Simulation summary

When the reactant complex of the gas-phase reaction HN(CH3)2 + Si(O)(OSiH3)3 → CH3NHCH2 + Si(OH)(OSiH3)3 (doublet; second reactant: a molecular model of a non-bridging oxygen, which is an Si-O radical; surface modeled: silica) is calculated with r²SCAN-D4//ωB97X-D3(BJ) (remark: not checked against measurements), the ΔH(298 K) relative to separated reactants is -96.5 kJ/mol.

When gaseous Co(MeCp) (name: (methylcyclopentadienyl)cobalt) is calculated with ωB97X-D3(BJ), the Hirshfeld charge of the cobalt atom is 0.24 e, the MeCp Hirshfeld charge is -0.23 e, the Hirshfeld spin density on Co is 1.88 and the Hirshfeld ρ_spin(MeCp) is 0.12.

When a substrate-free HfO₂ film 10 cation layers thick, cut parallel to the (100) plane of the tetragonal P42/nmc crystal (bare slab, Miller indices for a 3.6 × 3.6 × 5.2 Å cell) is calculated with r²SCAN on r²SCAN+rVV10 geometries (remark: not checked against measurements), the total energy of the corresponding bulk phase relative to the bulk m-phase (P21/c) is 147.5 meV per cation.

When a Zn atom (bonded to 4 O; 2.29 Å from the defect) at interstitial H (charge -1; as a hydroxyl; nearest metals Zn at 2.3 Å, Zn at 2.5 Å, In at 2.6 Å, In at 2.6 Å and Ga at 3.0 Å) in a-InGaZnO₄ (cooling rate 3 K/ps) is calculated with HSE06 on r²SCAN geometries (remark: such values missed their lab check; a learned potential made the glass; it may ionize in a larger cell; metals trap two of the electrons, and in HSE06 such forms are almost never as stable as charge +1), the zinc-67 quadrupolar coupling C_Q is 21.5 MHz.

We ran r²SCAN on PBEsol geometries on randomly placed interstitial B atoms in molybdenum (Mo) [Im-3m] (defect-to-lattice-site ratio 3.0:100) and found that its approximate Mo share of the projected DOS at the Fermi level is 100 % and its approximate B share of the projected DOS at the Fermi level is 0.0 %.

When a substitutional nickel atom in diamond (carbon) (1 × 10²⁰ cm⁻³ defects in the +1 charge state, 1 unpaired electron each, excluding scattering by free carriers) is calculated with r²SCAN + T-matrix and Boltzmann transport (remark: this method missed its lab check on dopants that give free carriers; leaves out scattering by the defect's spin or reorientation; rough, as its spin state depends on the k-points; rough, as a distortion around the defect is nearly unstable), the mean inverse phonon lifetime at 4 THz from defect-induced force-constant changes alone is 2400 ns⁻¹, the mean inverse phonon lifetime at 6 THz from defect-induced force-constant changes alone is 170 ns⁻¹, the mean inverse phonon lifetime at 8 THz from defect-induced force-constant changes alone is 90 ns⁻¹, the mean inverse phonon lifetime at 12 THz from defect-induced force-constant changes alone is 77 ns⁻¹, the mean inverse phonon lifetime at 16 THz from defect-induced force-constant changes alone is 170 ns⁻¹ and the mean inverse phonon lifetime at 24 THz from defect-induced force-constant changes alone is 110 ns⁻¹.

When CO/C54-TiSi₂(111) (Si-terminated, Si precoverage 13.2 nm⁻²) (cell cross-section 1.36 nm^2) is calculated with rev-vdW-DF2 (remark: the surface itself rearranges; the search may have missed a lower arrangement of the layer), the net QTAIM charge on the adsorbate is -2.45 e, the ΔΦ (after minus before adsorption) is -0.02 eV and the highest harmonic wavenumber of the adsorbate is 1006 1/cm.

We ran r²SCAN on wurtzite AlN with 33.3% In on the cation sublattice (fully relaxed, single Al₃₂In₁₆N₄₈ SQS) (remark: the same calculation in r2SCAN+rVV10 missed its lab check) and found that its kt² is 4.9 %.

We ran rev-vdW-DF2//r²SCAN+rVV10 on the reaction O-H* + MoO2Cl2 → O-MoO2Cl* + HCl at a full inhibitor layer of benzotriazole (bound by benzotriazole + OH* → C6H4N3* + H2O; 3.6 per nm²), less one molecule per cell, on amorphous Al2O3 with 7.2 OH per nm² (1.11 nm² cell) (remark: not checked against measurements; one patch of a glass that a learned potential made; the slab has a lower form) and found that its saddle-point energy relative to the isolated reactants is -0.19 eV, its transition-state energy relative to the adsorbed state is 0.99 eV, its ΔE, separated reactants → adsorbed products is -0.39 eV and its net reaction energy with reactants and products at infinite separation is -0.19 eV.

When the gas-phase dissociative ionization e⁻ + Sn(nBu)Cl3 → Sn(nBu)Cl2 + Cl⁺ + 2 e⁻ is calculated with ωB97M-V//ωB97X-D3(BJ) (remark: not checked against measurements), the thermodynamic threshold energy at 0 K is 16.78 eV.

When the gas-phase reaction CH3NHCHCH2 → CH3NH2 + C2H2 is calculated with ωB97M(2)//PBE0-D3(BJ) (remark: not checked against measurements), the heat of reaction, ΔH, at 298 K is 156.2 kJ/mol.

When dissociative electron capture by gaseous GeCl₃(OSiH₃) to give GeCl₂(OSiH₃) + Cl⁻ is calculated with B2GP-PLYP-D3(BJ)//ωB97X-D3(BJ) (remark: not checked against measurements), the thermodynamic threshold energy at 0 K is 0.36 eV.

We ran DD-PBE0 on HSE06 geometries on a boron monovacancy in hexagonal boron nitride (at the measured lattice, charge -1, spin 1, about D3h symmetry, nucleus: B with 3 N at 1.43 to 1.45 Å, 3.81 Å from the atom with the most spin, mean of 3 alike) and found that its isotropic ¹¹B hyperfine coupling constant is -0.77 MHz, its b(¹¹B) (A∥ = a + 2b) is 0.28 MHz, its ¹¹B quadrupolar coupling constant CQ is 3.71 MHz and its site spin magnetisation (Voronoi-cell integration) is -0.002 electrons.

We ran r²SCAN+rVV10 on the band of the antisymmetric deformation of SiH3 bonded to Si (2 modes per cell) at the reacting site after the step Si2H6(g) → Si2H5* + H* (at the two atoms of one dimer (bare Si and bare Ge)) on Si (001) (2×1 phase, H-capped elsewhere) (supercell cross-section 2.4 nm²) (remark: not checked against measurements; this method's intensities are noisy on Si and Ge, and weak ones by twofold or more; the product may have lower forms) and found that its IR band intensity per simulation cell (electric field along the surface normal) is 42 km/mol.

When the gas-phase dissociative ionization e⁻ + AlMe(NMe2) → AlMe⁺ + NMe2 + 2 e⁻ is calculated with r²SCAN-D4//ωB97X-D3(BJ) (remark: not checked against measurements), the thermodynamic threshold energy at 0 K is 10.05 eV.

We ran ωB97M-V/SMD//B3LYP-D4 on the Si–H bond-breaking reaction of the model silicon cluster SiH(SiH₃)₂-H with water in the aqueous phase (microsolvated by 3 additional waters, in pure water, associative channel) (remark: this method missed its lab check) and found that its Gibbs free energy of association of the separated reactants into the reactant complex at 25 °C is 22.4 kJ/mol, its Gibbs free energy change for forming the intermediate adduct from the separated reactants at 25 °C is 123.6 kJ/mol, its G(TS2) − G(separated reactants) for Si–H cleavage with 2 H transfers at 25 °C is 127.8 kJ/mol and its Gibbs free energy of the product complex relative to the separated reactants at 25 °C is -23.2 kJ/mol.

We ran HISS on substitutional iridium on the gallium site in gallium nitride (GaN) (net spin moment: 1 μB for charge +1, 2 μB for charge 0) (remark: such values missed their lab check) and found that its Eem^vert (e⁻ capture, initial q = +1) is 1.24 eV, its vertical photoionisation energy for electron release from charge state 0 is 2.60 eV, its vertical optical emission energy, defect to valence band, charge 0 before capture is 1.46 eV and its vertical photoionisation energy for hole release from charge state +1 is 2.82 eV.

We ran ωB97X-D3(BJ) on the protonolysis reaction MoOCl₄(g) + H₂O₂(g) → MoO(OOH)Cl₃(g) + HCl(g) and found that its d(Mo–O) of the new bond in the first product is 1.93 Å, its Mayer bond order (MBO) of the newly formed Mo–O bond in the first product is 1.30, its Hirshfeld stockholder charge on the first product's molybdenum atom is 0.82 e, its interatomic distance R(H-Cl) of the newly created bond in the second product is 1.28 Å and its H–Cl Mayer bond order in the second product (new bond) is 0.99.

We ran r²SCAN+rVV10 on the H₂S adsorption complex on clean Al(111) (molecularly adsorbed at 0.91 per nm²) (remark: this method missed its lab check) and found that its energy of adsorption, negative when adsorption is favorable is -0.29 eV.

When C14 Laves phase Li2Ca [P63/mmc] (r2SCAN structure) is calculated with HSE06 + Boltzmann transport with a constant mean free path (remark: the same calculation in r2SCAN missed its lab check; a component's sign depends on the scattering that is assumed), the ordinary RH at 295 K (H ∥ a, low-field limit, negative if electron-like) is -0.333 ×10⁻¹⁰ m³/C, the low-field ordinary RH (295 K, H ∥ c) is -1.73 ×10⁻¹⁰ m³/C and the ordinary Hall effect (OHE) coefficient averaged over orientations at 295 K (weak field, negative for electrons) is -0.798 ×10⁻¹⁰ m³/C.

We ran LDA on a 5-layer stack of WSe2 in AbA BcB CbC AcA CbC stacking (stacking listed bottom to top, anions in uppercase) (remark: not checked against measurements) and found that its vertical distance between the adjacent surface atomic planes of layers 1 and 2, counted from the bottom is 3.080 Å, its vertical distance between the adjacent surface atomic planes of layers 2 and 3, counted from the bottom is 3.070 Å, its vertical distance between the adjacent surface atomic planes of layers 3 and 4, counted from the bottom is 3.090 Å and its vertical distance between the adjacent surface atomic planes of layers 4 and 5, counted from the bottom is 3.083 Å.

When a Ga atom (bonded to 4 O; 2.03 Å from the defect) at an O vacancy (charge 0; the missing O was bonded to 1 In, 2 Ga and 1 Zn; nearest metals In at 1.7 Å, Ga at 2.0 Å, Zn at 2.1 Å, Ga at 2.2 Å and In at 3.7 Å) in amorphous In-Ga-Zn oxide (In:Ga:Zn = 3:1:2) is calculated with r²SCAN (remark: not checked against measurements; a learned potential made the glass; it may ionize in a larger cell; with the core hole its sign may differ), the Ga 1s binding energy shift in the initial-state approximation, relative to the Ga mean in the pristine film is 0.12 eV and the initial-state Ga 1s core-level shift (CLS) from the same atom's binding energy in the pristine structure is 0.33 eV.

We ran scalar-relativistic MP2 on an isolated neutral Ar–Ca atom pair (lowest electronic state found, relative to the separated-atom limit) (remark: not checked against measurements) and found that its V(r = 1.1 Å) is 67.17 eV, its V(r = 1.2 Å) is 48.57 eV, its V(r = 1.3 Å) is 34.93 eV, its V(r = 1.4 Å) is 25.23 eV, its V(r = 1.5 Å) is 18.18 eV and its V(r = 1.6 Å) is 13.02 eV.

We ran LC-ωPBE-D3(BJ)/SMD//B3LYP-D4 on the aqueous cleavage of the B-O bond of B(OH)2-OPO(OH)2 (a cluster model of borophosphosilicate glass) by F⁻ (3 additional explicit water molecules, 1 M etchant, associative mechanism) (remark: this method missed its lab check; the change with temperature is unreliable) and found that its log10 of the Eyring rate constant per bond (s⁻¹) at 80 °C and 1 M etchant is 7.2.